Simulation summary

Crystal, Symmetry, Case, Theory, Remark, Result
Cu2ZrSTe2, C2/m, -, DFT (LDA), doubtful: the gap is so narrow that the bands may be inverted, hole effective mass mh* harmonically averaged over directions 0.298 m0
ordered Ga0.25Al0.75P0.5Sb0.5, Cm, -, DFT-r2SCAN, -, "hole effective mass mh* harmonically averaged over directions 0.208 m0; VRH shear modulus G 40.94 GPa; Hill-averaged Young's modulus 102.4 GPa; Hill-averaged Poisson ratio 0.251; Vickers hardness (empirical model) 6.182 GPa; speed of sound (longitudinal, polycrystalline) 5.657 km/s"
BeHgZn2S4 (beryllium mercury zinc sulfide), R3m, -, DFT-PBEsol, -, hole effective mass mh* harmonically averaged over directions 0.452 m0; VRH shear modulus G 30.66 GPa; Hill-averaged Young's modulus 80.92 GPa; c11 112.0 GPa; c12 49.23 GPa
Ba4Bi2S (barium bismuth sulfide), I4/mmm, -, DFT-r2SCAN, -, hole effective mass mh* harmonically averaged over directions 0.552 m0
Cs3K3Te2SSe3, R3, -, DFT-r2SCAN, -, "hole effective mass mh* harmonically averaged over directions 2.567 m0; VRH shear modulus G 6.65 GPa; Hill-averaged Young's modulus 17.20 GPa; enthalpy of mixing ΔH_mix from the P3m1 end members CsKTeSe and CsKSSe 5.955 meV atom⁻¹; Hill-averaged Poisson ratio 0.293; speed of sound (longitudinal, polycrystalline) 2.599 km/s"
MgCdZn4S2Se4, P1, -, DFT-PBEsol, -, hole effective mass mh* harmonically averaged over directions 0.303 m0; VRH shear modulus G 24.27 GPa; Hill-averaged Young's modulus 64.52 GPa; largest normal-mode wavenumber at the simulation cell's Brillouin-zone center 333.5 cm^-1; enthalpy of mixing ΔH_mix from the Cm end members MgZn2SSe2 and CdZn2SSe2 -0.267 meV atom⁻¹; Hill-averaged Poisson ratio 0.329
BaHSeBr, Cmc21, -, DFT-PBEsol, -, hole effective mass mh* harmonically averaged over directions 1.489 m0
CsLiCdSe2 (cesium lithium cadmium selenide), I-4m2, -, DFT-PBEsol, -, hole effective mass mh* harmonically averaged over directions 0.505 m0; VRH shear modulus G 15.14 GPa; Hill-averaged Young's modulus 37.68 GPa; c11 55.26 GPa; c12 10.17 GPa; c13 14.33 GPa
Pb3CdSnS5 (lead cadmium tin sulfide), R3m, -, DFT-r2SCAN, -, hole effective mass mh* harmonically averaged over directions 0.271 m0
ordered Cd1.5Hg0.5GeTe4, C2, -, DFT-r2SCAN, -, hole effective mass mh* harmonically averaged over directions 0.272 m0; enthalpy of mixing ΔH_mix from the I-42m end members Hg2GeTe4 and Cd2GeTe4 0.635 meV atom⁻¹
BeAg2SnSe4 (beryllium silver tin selenide), I-4, -, SCAN+rVV10, -, hole effective mass mh* harmonically averaged over directions 0.305 m0
CuAg3Al4O8, R-3m, -, r2SCAN+D4, -, hole effective mass mh* harmonically averaged over directions 0.958 m0; largest normal-mode wavenumber at the simulation cell's Brillouin-zone center 735.6 cm^-1; enthalpy of mixing ΔH_mix from the R-3m end members CuAlO2 and AgAlO2 12.00 meV atom⁻¹
NiRe2O8 (nickel rhenium oxide), P-3m1, -, vdW-DF2, -, hole effective mass mh* harmonically averaged over directions 3.374 m0; maximum atom-resolved spin moment 1.617 μ_B
Sr4SbTe2Cl, I4/mmm, -, DFT-r2SCAN, -, hole effective mass mh* harmonically averaged over directions 0.493 m0
ordered AlTeCl0.5I0.5, P1, -, r2SCAN+D3(BJ), -, hole effective mass mh* harmonically averaged over directions 0.643 m0
PtSe2Br2, C2/m, -, r2SCAN+D3(BJ), doubtful, hole effective mass mh* harmonically averaged over directions 0.762 m0
CsK2Cl3 (cesium potassium chloride), Immm, -, vdW-DF-C09, doubtful, hole effective mass mh* harmonically averaged over directions 1.549 m0
ordered In0.5Al0.25Ga0.25S0.75Se0.25, -, atomically thin sheet, DFT (LDA), doubtful, hole effective mass mh* harmonically averaged over directions 3.288 m0
In3GaAl8As12, Cm, -, DFT-PBEsol, -, hole effective mass mh* harmonically averaged over directions 0.187 m0; enthalpy of mixing ΔH_mix from the Imm2 end members InAl2As3 and GaAl2As3 1.744 meV atom⁻¹
RbNaCdO2 (rubidium sodium cadmium oxide), C2/c, -, AM05, -, hole effective mass mh* harmonically averaged over directions 1.216 m0
SrCaSn, F-43m, -, TASK, doubtful, hole effective mass mh* harmonically averaged over directions 1.415 m0
Bi2Sb4STe8, Cm, -, r2SCAN+rVV10, -, hole effective mass mh* harmonically averaged over directions 0.135 m0
Cs2ZnSi (cesium zinc silicide), Cmcm, -, r2SCAN+SOC, -, hole effective mass mh* harmonically averaged over directions 0.627 m0
AuAlClBr3, P1, -, rVV10, -, hole effective mass mh* harmonically averaged over directions 0.899 m0; VRH shear modulus G 4.88 GPa; Hill-averaged Young's modulus 12.87 GPa; Hill-averaged Poisson ratio 0.320
AuN2Te, P-1, -, rev-vdW-DF2, doubtful, hole effective mass mh* harmonically averaged over directions 2.018 m0
ordered AlP0.5As0.5, I-42d, -, DFT-r2SCAN, -, hole effective mass mh* harmonically averaged over directions 0.318 m0; VRH shear modulus G 48.64 GPa; Hill-averaged Young's modulus 122.2 GPa; c11 127.7 GPa; c12 61.50 GPa; c13 61.69 GPa
SnO (tin oxide), Pca21, -, r2SCAN+SOC, -, hole effective mass mh* harmonically averaged over directions 0.842 m0
ordered Mg0.5Zn0.5Te, Fdd2, -, DFT-r2SCAN, -, hole effective mass mh* harmonically averaged over directions 0.337 m0
SrI2 (strontium iodide), R-3m, "atomically thin sheet, 2 layers", r2SCAN+D3(BJ), -, hole effective mass mh* harmonically averaged over directions 3.155 m0
HHgOF, Pmn21, -, DFT-r2SCAN, doubtful, hole effective mass mh* harmonically averaged over directions 1.432 m0
MgCuP (magnesium copper phosphide), F-43m, -, TASK, -, hole effective mass mh* harmonically averaged over directions 0.330 m0
ZnAlSbTe, R3m, -, DFT-PBEsol, -, hole effective mass mh* harmonically averaged over directions 0.187 m0; VRH shear modulus G 26.24 GPa; Hill-averaged Young's modulus 67.25 GPa; c11 91.05 GPa; c12 33.90 GPa